First-principles data

formula & space group & system & functional & remark & result \\
\hline
trinickel aluminide & Pm$\bar{3}$m, #221 & C$_{i}$, CH$_4$ and H$_2$ partial pressures of 1 bar each, compound formation neglected & PBEsol on rescaled r2SCAN geometries & not checked against measurements; run without spin, though r2SCAN would give the crystal moments; beyond the dilute limit, so only a formal value & log₁₀ solubility of C (C/host atomic ratio) at 100 °C -0.2; log₁₀ solubility of C (C/host atomic ratio) at 400 °C 1.8; log₁₀ solubility of C (C/host atomic ratio) at 800 °C 3.0 \\
F-43m InP containing 3.1×10²⁰ cm⁻³ of Mg_In defects (1.56% of In sites) & - & ordered neutral dopants, r2SCAN+rVV10 lattice parameters of the pristine host, spin-orbit coupling neglected & DFT-r2SCAN & not checked against measurements & hole–dopant scattering potential (rms matrix element × cell volume) for states 0.46 Å⁻¹ apart and 0.16 eV from the band edge 22 eV Å³ \\
SiMe3(OMe) adsorbed on bare Si(100), with buckled dimers (p(2×2)) & - & molecularly adsorbed at 0.85 per nm² & r2SCAN+rVV10 & at best metastable, as a reacted form is lower in r2SCAN+rVV10 & shortest O(adsorbate)-Si(surface) bond length 1.86 Å; largest change in Si–O bond distance upon adsorption 0.111 Å; largest change in C–O bond distance upon adsorption 0.057 Å; largest change in Si–C bond distance upon adsorption -0.020 Å \\
clean Si0.5Ge0.5(001)-2×1, strained to the lattice of Si (−2.0%) & - & reaction As (adatom) + Si (top layer) → As (top layer) + Si (adatom) (an adatom's exchange into the top layer), 2.36 nm² cell & transition-state theory on RPBE//r2SCAN+rVV10 & not checked against measurements; one random arrangement of the alloy & log10 of the rate coefficient for crossing the barrier, in s⁻¹, at 400 °C 6.1; log10 of the rate coefficient for crossing the barrier, in s⁻¹, at 600 °C 7.7; log10 of the rate coefficient for crossing the barrier, in s⁻¹, at 800 °C 8.7; log10 of the rate coefficient for crossing the barrier, in s⁻¹, at 1000 °C 9.4 \\
wet-etch step in which HF in water breaks the Ge-Si bond of the SiGe cluster model GeH$_2$(OH)-SiH$_3$ & - & 1 M etchant, +3 explicit H2O, direct reaction, no adduct formed & ωB97M-V/C-PCM//B3LYP-D4 & this method missed its lab check; the change with temperature is unreliable; ωB97M-V's barriers for Ge and SiGe are far above those from measured etch rates & log10 of the per-bond transition state theory rate in s⁻¹ at 80 °C in 1 M etchant -12.0 \\
Mg on free-standing graphene with a 21.8° tilt GB (5-7 defects) & - & at the relaxed adatom position & r2SCAN+rVV10 & this method missed its lab check & perpendicular distance from the mid-plane of the sheet 1.94 Å \\
bulk cubic (Fm-3m) ZrO2 & - & - & one-shot HSE06 on r2SCAN+rVV10 orbitals and geometries & not checked against measurements & energy above the bulk monoclinic (P21/c) polymorph 174.4 meV per cation \\
Ru(0001) (clean surface) & - & reaction HfCp(NMe2)3 → C11H22HfN3* + H* (by C-H scission; HfCp(NMe2)3 = (cyclopentadienyl)tris(dimethylamido)hafnium) at a full inhibitor layer of butylphosphonic acid (bound by BuPO3H2 → PC4H10O3* + ½ H2; 5.7 per nm²), less one molecule per cell,, in-plane cell area 1.57 nm², pressure of the gas 10 Pa & transition-state theory on optB88-vdW//r2SCAN+rVV10 & not checked against measurements; from a constrained structure, not a true saddle; the reference layer relaxed to a lower form; with estimated vibrations & decadic logarithm of the rate coefficient in s⁻¹ for reaction out of the adsorbed state at 250 °C -41.4 \\
a-In-Ga-O (cation ratio In:Ga = 1:1) & - & O atom (bonded to 1 In and 3 Ga; 3.61 Å from the defect) at interstitial H (charge -1; as a hydroxyl; nearest metals In at 2.4 Å, In at 2.5 Å, Ga at 2.8 Å, In at 2.9 Å and In at 3.0 Å) & LAK on r2SCAN geometries & such values missed their lab check; a learned potential made the glass; it may ionize in a larger cell; metals trap two of the electrons, and in HSE06 such forms are almost never as stable as charge +1; includes a lasting rearrangement of the glass & ¹⁷O quadrupolar coupling constant C_Q -2.75 MHz \\
hydroxylated α-Al$_2$O$_3$ substrate, (0001) face, bridging OH site density 15.3 nm⁻² & - & reaction O-H* + W(NtBu)2(NMe2)2 → O-W(NtBu)2(NMe2)* + HNMe2 (first ligand exchange), in-plane supercell area 1.37 nm² & transition-state theory on r2SCAN+rVV10 & this method missed its lab check on barriers; a lower path may exist & log₁₀ of the first-order rate constant for reaction from the adsorbed state, in s⁻¹, at 100 °C 2.6; log₁₀ of the first-order rate constant for reaction from the adsorbed state, in s⁻¹, at 200 °C 4.5; log₁₀ of the first-order rate constant for reaction from the adsorbed state, in s⁻¹, at 300 °C 5.7; log₁₀ of the first-order rate constant for reaction from the adsorbed state, in s⁻¹, at 400 °C 6.5 \\
the aqueous cleavage of the As-O bond of As(OH)2-OAs(OH)2 (a cluster model of the native oxide of a III-V compound of As) by OH⁻ & - & 3 further explicit waters, etchant at 1 mol/L, a second alternative to the lowest path found, dissociative path & ωB97M-V/C-PCM//B3LYP-D4 & this method missed its lab check; rough, as a constrained structure stands in for a saddle & overall free-energy barrier ΔG‡ (25 °C, largest climb from the reactants or any earlier minimum) 72.5 kJ/mol \\
tetragonal (P42/nmc) HfO2 with Mg on 3.12% of the cation sites and compensating vacancies on 1.56% of the O sites & - & clamped to the polar phase's (111) plane at +1% biaxial strain, in its own lowest orientation, one quasi-random Hf31MgO63 cell & DFT (LDA) & the same calculation in r2SCAN+rVV10 missed its lab check; the tetragonal cell is distorted, and is tetragonal only on average & energy relative to the polar orthorhombic Pca2_1 film 39.7 meV per formula unit \\
decomposition of surface-bound HCHO to surface-bound CH$_2$ and oxygen adatom on Pt(111) & - & - & RPBE//rev-vdW-DF2 & not checked against measurements & energy of reaction with all species adsorbed separately 0.25 eV \\
gas-phase ion-pair dissociation e⁻ + BHFCl → BFCl⁺ + H⁻ + e⁻ & - & - & ωB97M-V//ωB97X-D3(BJ) & not checked against measurements & 0 K thermochemical limit for the reaction 11.54 eV \\
nucleophilic cleavage by F⁻ of the Si–N bond in the Si(NH$_2$)$_3$-NHSiH$_3$ cluster model of Si3N4 in aqueous media & - & explicit solvation by 3 further H2O, 1 mol dm⁻³ etchant, by an associative mechanism & r2SCAN-D4/SMD//B3LYP-D4 & this method missed its lab check & Gibbs free energy of the reactant complex relative to the separated reactants at 25 °C 18.4 kJ/mol; Gibbs free energy change at 25 °C from the separated reactants to transition state 1 (Si-F bond-forming step) 61.3 kJ/mol; relative Gibbs energy of intermediate 1 (adduct, 25 °C, separated reactants = 0) 37.8 kJ/mol; relative free energy of the second transition structure (H transfer) at 25 °C, with the sum of the isolated reactants set to zero 59.0 kJ/mol; Gibbs free energy of the second intermediate (adduct) relative to the separated reactants at 25 °C 62.9 kJ/mol; Gibbs free energy change from the isolated reactants to transition state 3 (silicon–nitrogen bond scission) at 25 °C 77.5 kJ/mol \\
isolated system of one neutral hydrogen atom and one neutral nitrogen atom & - & lowest electronic state found, head-on collision, vs. center-of-mass energy & scalar-relativistic Hartree-Fock & not checked against measurements & minimum internuclear distance at a collision energy of 1 eV 0.741 Å; minimum internuclear distance at a collision energy of 3 eV 0.689 Å; minimum internuclear distance at a collision energy of 10 eV 0.585 Å; minimum internuclear distance at a collision energy of 30 eV 0.4544 Å; minimum internuclear distance at a collision energy of 100 eV 0.295 Å; minimum internuclear distance at a collision energy of 300 eV 0.1632 Å \\
Cl-substituted beta-Ga$_2$O$_3$ (C2/m, O-site fraction 1.67%, dopant concentration 9.5×10²⁰ cm⁻³) & - & periodic array of neutral dopants, site beside 3 Ga (1 of them tetrahedral), at the undoped r2SCAN lattice, no spin-orbit coupling & HSE06 on r2SCAN geometries & this method missed its lab check & calculated bandgap shift upon doping, measured between the host-like band edges -0.100 eV \\
one CO molecule on free-standing monolayer h-BN with a triangular nine-atom hole (six B and three N) whose 9 rim atoms each carry one H & - & in its physisorption well on the way out & HSE06-D3(BJ) on r2SCAN+rVV10 geometries & - & calculated band gap at Γ for a periodic sheet of 96 atoms 5.17 eV \\
aqueous cleavage of the Ti-N bond of Ti(OH)3-NHTi(OH)3 (a cluster model of the oxidised surface of a nitride of Ti) by acetic acid & - & microsolvated by 3 extra waters, 1 mol/L etchant, metal binds the entering ligand first & ωB97M-V/C-PCM//B3LYP-D4 & this method missed its lab check; a lower path may exist; the metal has fewer neighbors than in many solids, so may react far more easily than its film; the metal may hold too few waters; ωB97M-V's barriers on metals are below measured ones; forms with a further bridge, which can be much lower, were left out & overall free-energy barrier ΔG‡ (25 °C, largest climb from the reactants or any earlier minimum) 16.7 kJ/mol; log10 of the per-bond transition state theory rate in s⁻¹ at 25 °C in 1 M etchant 9.9 \\
molybdenum & Im$\bar{3}$m, #229 & [1$\bar{1}$0] step on the (110) surface, non-reconstructed (7 7 $\bar{2}$) vicinal slab, 1 ML step height, 10.9 Å terrace width & RPBE on rescaled PBEsol geometries & such dipoles came out smaller than the few measured ones & step dipole moment per repeat unit (positive when it reduces the work function) 0.353 D \\
surface reaction CoO(CH$_2$CHCH$_2$)_ads → CoO_ads + CH$_2$CHCH$_2$_ads over Co(0001) & - & - & r2SCAN+rVV10//rev-vdW-DF2 & the same calculation in rev-vdW-DF2 missed its lab check & activation energy from the adsorbed reactant 0.93 eV \\
Al$_3$Y & P6$_3$/mmc, #194 & Al$_{i}$ & DFT-PBEsol & not checked against measurements & effective formation energy at 300 °C and exact stoichiometry 3.28 eV \\
isolated system of one neutral calcium atom and one neutral lutetium atom & - & most stable electronic state found & scalar-relativistic r2SCAN & - & highest occupied orbital eigenvalue ε$_H$ at 2.2 Å -2.88 eV; highest occupied orbital eigenvalue ε$_H$ at 2.4 Å -3.05 eV; highest occupied orbital eigenvalue ε$_H$ at 2.6 Å -3.12 eV; highest occupied orbital eigenvalue ε$_H$ at 2.8 Å -3.19 eV \\
Li2PdIn & F-43m & - & r2SCAN + SOC & not checked against measurements & ρ₀λ product (constant mean free path approximation) 9.07 ×10⁻¹⁶ Ω m² \\